{"formula": "C₁₂H₁₀CdN₂O₈", "sg": "P2/c, #13", "case": "self-localized electron", "xc": "r2SCAN+rVV10", "remark": "the carrier may be free", "trapping energy [eV]": 0.27, "energy level below the conduction band minimum [eV]": 0.67, "lattice deformation energy [eV]": 0.40}
{"formula": "stibioclaudetite (SbAsO3)", "sg": "P21/c", "case": "self-trapped electron", "xc": "r2SCAN+rVV10", "trapping energy [eV]": 0.26, "energy level below the conduction band minimum [eV]": 1.97, "lattice deformation energy [eV]": 1.71}
{"formula": "WMg₃N₄", "sg": "Pmn2₁, #31", "case": "small hole polaron", "xc": "r²SCAN", "trapping energy [eV]": 0.12, "level energy relative to the VBM (E − E_VBM) [eV]": 0.60, "lattice deformation energy [eV]": 0.48}
{"formula": "ZnHg₂S₃", "sg": "Cmc2₁, #36", "case": "small hole polaron", "xc": "r²SCAN", "remark": "no self-trapped carrier was found", "trapping energy [eV]": 0.00}
{"formula": "InMg₂AgTe₄", "sg": "I-42m, #121", "case": "small hole polaron", "xc": "r2SCAN+rVV10", "remark": "no self-trapped carrier was found", "trapping energy [eV]": 0.00}
{"formula": "Cu2CdGeTe3S", "sg": "Cm", "case": "self-trapped electron", "xc": "r2SCAN+rVV10", "remark": "no self-trapped carrier was found", "trapping energy [eV]": 0.00}
{"formula": "PtP2S6", "sg": "C2", "case": "self-trapped electron", "xc": "r2SCAN+rVV10", "trapping energy [eV]": 0.04, "energy level below the conduction band minimum [eV]": 0.40, "lattice deformation energy [eV]": 0.36}
{"formula": "Al₆NaRb₂F₂₁", "sg": "C2, #5", "case": "self-localized electron", "xc": "r²SCAN", "remark": "By its imaginary polar vibration the perfect crystal would distort at 0 K, and these numbers are for the undistorted form", "trapping energy [eV]": 0.13, "energy level below the conduction band minimum [eV]": 5.06, "lattice deformation energy [eV]": 4.93}
{"formula": "BiNiDy", "sg": "F-43m, #216", "case": "small hole polaron", "xc": "r²SCAN", "remark": "no self-trapped carrier was found", "trapping energy [eV]": 0.00}
{"formula": "skutterudite IrP3", "sg": "Im-3", "case": "self-trapped electron", "xc": "r²SCAN", "remark": "no self-trapped carrier was found", "trapping energy [eV]": 0.00}
{"formula": "PtIn6Ge2O9", "sg": "Fm-3m", "case": "self-trapped hole", "xc": "r²SCAN", "trapping energy [eV]": 0.28, "level energy relative to the VBM (E − E_VBM) [eV]": 0.67, "lattice deformation energy [eV]": 0.39}
{"formula": "AlSb", "sg": "F-43m", "case": "self-trapped hole", "xc": "r2SCAN+rVV10", "remark": "no self-trapped carrier was found", "trapping energy [eV]": 0.00}